First-principles data

- gaseous Ni(OH)(Me-amd)⁻, anion of: (N,N'-dimethylacetamidinato)(hydroxo)nickel: ωB97M-V//ωB97X-D3(BJ) ground state multiplicity M 2
- the aqueous cleavage of the Si-Ge bond of Si(GeH3)3-GeH3 (a cluster model of SiGe) by water, 3 further explicit waters, in pure water, direct path with no adduct: PBE0-D3(BJ)/SMD//B3LYP-D4 (remark: this method missed its lab check; the change with temperature is unreliable; rough, as its top isn't a saddle; ωB97M-V's barriers for Ge and SiGe are far above those from measured etch rates) log10 of the reaction rate per bond in 1/s from the Eyring equation for pure water at 80 °C -9.8, log10 of the reaction rate per bond in 1/s from the Eyring equation for pure water at 160 °C -6.9
- monoclinic hafnia (space group #14), Sr_Hf–N_O pair, charge +3, at a 3-fold site of O, C1 symmetry, atom: the defect's N, with 2 O, 2 Hf and 1 Sr as neighbours: r2SCAN single-atom spring constant k_max along the stiffest direction with all other atoms clamped 58.1 eV/Å², intermediate principal value of the onsite force-constant tensor Φ_ii (all other atoms clamped) 44.6 eV/Å², on-site force constant along the softest direction (all other atoms fixed) 9.57 eV/Å²
- HfSiO4 (space group I41/amd), Al on Si's site next to interstitial H, charge 0, C1 symmetry, local vibrational mode: the highest of 4, mainly a stretch of O-H: r2SCAN fractional contribution of the defect's hydrogen atom to the kinetic energy of the mode 0.94, normalized kinetic energy distribution (KED) weight in the mode for a neighboring O atom 0.98 Å away from the defect's H 0.06, angle of the mode eigenvector to the crystallographic c axis at the defect's hydrogen atom 86 deg
- BH₂OH(a) → BH₂(a) + OH(a) on the molybdenum (111) surface: rev-vdW-DF2 (remark: this method missed its lab check) activation barrier relative to the adsorbed reactant 0.34 eV, apparent activation barrier, referenced to the gas-phase reactant -1.57 eV
- initially bare Si(100), with buckled dimers (p(2×2)), after adsorbing 3.4 F per nm², removal of one surface atom as SiF4(g), 1.18 nm² cell: RPBE//r2SCAN+rVV10 (remark: not checked against measurements; an upper bound) ΔE_removal at the most favorable site found, with any ligands drawn from the surface 3.47 eV
- EI fragmentation WF₂(OH) + e⁻ → [OH]⁺ + WF₂ + 2e⁻ (gas phase): B2GP-PLYP-D3(BJ)//ωB97X-D3(BJ) (remark: not checked against measurements; a ground state's spin is unsure) reaction threshold energy from thermochemistry at 0 K 17.25 eV
- N_O in amorphous In-Ga-Zn-O (In:Ga:Zn = 3:2:1), for E_F at the conduction band minimum and ½N₂ and ½O₂ reservoirs, at the oxygen site formerly bound to gallium at 1.85 and 1.88 Å and indium at 2.20 Å: DD-PBE0 (remark: a learned potential made the glass; not checked against measurements, and a related check on crystals missed; one site in one model) formation energy at charge +1 5.77 eV, formation energy at charge -1 3.80 eV
- the a fault with a vector of about [0.32 -0.5 0.18], which began as the Al-rich antiphase boundary on (1 0 1) with displacement vector 1/2[1 -1 0] in L12 Al3Sc: r2SCAN (remark: it slid to another displacement vector as it relaxed) excess volume per area (against the perfect crystal with as many atoms) 0.06 Å, shortest Al-Al contact 2.60 Å, shortest Al–Sc interatomic distance 2.85 Å, shortest Sc-Sc contact 4.08 Å
- the (31-42) twin boundary in WC-type TaN: PBEsol (remark: not checked against measurements; a lower structure may exist) grain boundary energy per unit area 3.235 J m⁻²
- tetragonal P42/nmc phase of Hf₀.₅Zr₀.₅O₂ with Y (6.25% of cation sites) and Gd (6.25% of cation sites), charge-balanced by vacancies on 3.12% of the O sublattice, fully relaxed, single Hf₁₄Zr₁₄Y₂Gd₂O₆₂ SQS: PBEsol (remark: not checked against measurements; the tetragonal cell is distorted, and is tetragonal only on average; nearer to cubic than to tetragonal) average high-frequency dielectric constant ε_∞ 5.24
- a-InGaZnO₄ obtained at a quenching rate of 3 K ps⁻¹, Zn atom (bonded to 4 O; 3.44 Å from the defect) at an O vacancy holding two H (charge 0; as two H on metals; the missing O was bonded to 2 In and 1 Zn; nearest metals In at 2.0 Å, In at 2.1 Å, Zn at 2.2 Å, Ga at 2.9 Å and Zn at 3.3 Å): HSE06 on r2SCAN geometries (remark: such values missed their lab check; a learned potential made the glass) QCC C_Q for Zn-67 36.7 MHz